RbCrP₂Se₆S (space group C2) / r2SCAN+rVV10 / electron effective mass: 2.10 electron masses
CrCl₂F (space group Immm) / r2SCAN+U+rVV10 / electron effective mass: 1.80 electron masses